{"formula": "interface of Cd0.875Mg0.125S with magnesium selenide, coherently strained to (001)-oriented InP", "xc": "HSE06 + spin-orbit coupling", "CBO (MgSe relative to Cd0.875Mg0.125S) [eV]": 1.089, "VBO (Cd0.875Mg0.125S relative to MgSe) [eV]": 0.125, "calculated energy gap of Cd0.875Mg0.125S [eV]": 2.309, "calculated energy gap of MgSe [eV]": 3.524}
{"formula": "GaAs0.75Sb0.25/GaAs0.625P0.375 on GaAs(001)", "xc": "HSE06 + spin-orbit coupling", "CBO (GaAs0.625P0.375 relative to GaAs0.75Sb0.25) [eV]": 0.178, "VBO (GaAs0.75Sb0.25 relative to GaAs0.625P0.375) [eV]": 0.486, "calculated energy gap of GaAs0.75Sb0.25 [eV]": 0.941, "calculated energy gap of GaAs0.625P0.375 [eV]": 1.605}